Compound  Space group  System  Theory  Result  experiment
Ni2GeO4  Fd-3m  -  HSE  theoretical widest gap near the Fermi level 3.603 eV; theoretical gap between filled and empty levels 3.603 eV; largest spin moment on one atom 1.703 μB  ordered moment 2.2 μB (cubic, for Ni, 4.2 K)
WNbSSe3  P3m1  -  optB88-vdW  bulk modulus 48 GPa  -
PbCdSe2  Pmn21  (100) surface, 8.1 Å film  HSE06@PBE  electron affinity 3.78 eV  -
AlNbHfC (10-10)  P-3m1  slab thickness = 8.3 Å  PET-OMAD-S (machine-learned potential)  surface energy 2.53 J/m²  -